Calculated properties

a substrate-free film of 6 cation layers cut parallel to (101̄0) from a wurtzite-type GaN crystal (P63mc) (2 adsorbed HCl per face in a 2×1 cell (33 Å²)) was studied in r2SCAN+rVV10 (remark: not checked against measurements), where its surface energy per unit area (mean of both faces, relative to the crystal and free HCl at 0 K) equals -0.86 J m-2, its energy above the bulk hexagonal wurtzite phase (P63mc) plus free HCl at 0 K equals -147.4 meV per cation and its ΔE per adsorbed HCl with respect to the clean film (negative when adsorption is favored) equals -3.045 eV.
NbSi₂(112̄1) surface in #181 (outer planes as cut: NbSi/Si/Si/NbSi at depths of 0.0/0.1/1.5/1.6 Å) was studied in optB88-vdW//rev-vdW-DF2 (remark: not checked against measurements), where its surface energy per unit area equals 2.47 J m-2.
a free-standing (001) slab of monoclinic (P21/c) Hf₀.₅Zr₀.₅O₂ with 6 cation layers (Hf and Zr ordered on alternate planes, bare slab biaxially strained by +1.5%) was studied in LDA on r2SCAN+rVV10 geometries (remark: not checked against measurements), where its surface energy per unit area (mean of both faces, relative to the equally strained crystal) equals 1.92 J m-2, its energy difference ΔE relative to the undeformed monoclinic (P21/c) bulk crystal equals 588.6 meV per cation, its relative energy of the identically strained bulk counterpart (unstrained monoclinic P21/c bulk taken as zero) equals 41.2 meV per cation and its magnitude of the vacuum-level offset between the two faces equals 0.07 eV.
Within r2SCAN+rVV10//rev-vdW-DF2, NiSi(010) surface in #62 (axes: 5.2 × 3.4 × 5.6 Å) (remark: not checked against measurements) is found to have a surface energy per unit area of 2.26 J m-2.
a substrate-free film of 6 cation layers cut parallel to (0001) from a wurtzite-type AlN crystal (P63mc) (3 each of Cl⁻ and H⁺ adsorbed on the positive and negative surfaces, respectively, per 2×2 cell of 33 Å²) was studied in r2SCAN+rVV10 (remark: not checked against measurements), where its surface energy per unit area (mean of both faces, relative to the crystal and free HCl at 0 K) equals 0.14 J m-2, its energy above the bulk hexagonal wurtzite phase (P63mc) plus free HCl at 0 K equals 24.2 meV per cation and its HCl adsorption energy per pair of charges placed on the faces, relative to the clean slab (negative if exothermic) equals -5.356 eV.
Within optB88-vdW//rev-vdW-DF2, the (011) surface of Ni2Si in Pnma (outer planes as cut: Si2/Ni2/Ni2/Ni2 at depths of 0.0/0.2/1.0/1.4 Å, axes: 5.0 × 3.7 × 7.0 Å) (remark: not checked against measurements) is found to have a surface energy per unit area of 2.18 J m-2.
Within r2SCAN+rVV10//rev-vdW-DF2, Rh₂Si(101) surface in #62 (outer planes as cut: Rh/Si/Si/Rh at depths of 0.0/0.2/1.3/1.5 Å, axes: 5.5 × 3.9 × 7.4 Å) (remark: not checked against measurements) is found to have a surface energy per unit area (at mid-range chemical potentials) of 2.77 J m-2.
Within LDA on r2SCAN+rVV10 geometries, a free-standing (100) film of 4 cation layers cut from rock salt (Fm-3m) MgO (bare) (remark: not checked against measurements) is found to have a surface energy per unit area (mean of both faces) of 1.20 J m-2, an energy relative to the bulk rock salt (Fm-3m) phase of 327.2 meV per cation and a magnitude of the vacuum-level offset between the two faces of 0.00 eV.
a free-standing (100) film of 6 cation layers cut from antipolar orthorhombic (Pbca) ZrO2 (indexed on a 10.1 × 5.3 × 5.1 Å cell, with 1 HF taken up on each face per 27 Å² cell) was studied in r2SCAN+rVV10 (remark: not checked against measurements), where its surface energy per unit area (mean of both faces, relative to the crystal and free HF at 0 K) equals 0.68 J m-2, its energy above the monoclinic bulk (space group P21/c), with HF referenced to the free molecule at 0 K equals 208.9 meV per cation, its energy of the parent bulk crystal relative to the bulk monoclinic (P21/c) phase equals 21.0 meV per cation and its ΔE per adsorbed HF with respect to the clean film (negative when adsorption is favored) equals -2.410 eV.
Within PBEsol on r2SCAN+rVV10 geometries, a free-standing (110) slab of monoclinic (P21/c) HfO₂ with 8 cation layers (1 HCl adsorbed on each surface per 38 Å² cell) (remark: not checked against measurements) is found to have a surface energy per unit area (mean of both faces, relative to the crystal and free HCl at 0 K) of 0.58 J m-2, an energy above the monoclinic bulk (space group P21/c), with HCl referenced to the free molecule at 0 K of 171.5 meV per cation and a ΔE per adsorbed HCl with respect to the clean film (negative when adsorption is favored) of -2.245 eV.
an unsupported (101) thin film of I41/amd anatase TiO₂ with a thickness of 6 metal-atom layers (uncovered surfaces, 2×1 periodic cell) was studied in PBEsol on r2SCAN+rVV10 geometries (remark: not checked against measurements), where its surface energy per unit area (mean of both faces) equals 0.60 J m-2 and its magnitude of the vacuum-level offset between the two faces equals 0.01 eV.
IrSi(101) surface in #62 (outer planes as cut: Si/Si/Si/Si at depths of 0.0/0.5/1.5/2.1 Å, axes: 5.6 × 3.3 × 6.3 Å) was studied in optB88-vdW//rev-vdW-DF2 (remark: not checked against measurements; the surface reconstructs far from this termination), where its surface energy per unit area (at mid-range chemical potentials) equals 2.92 J m-2.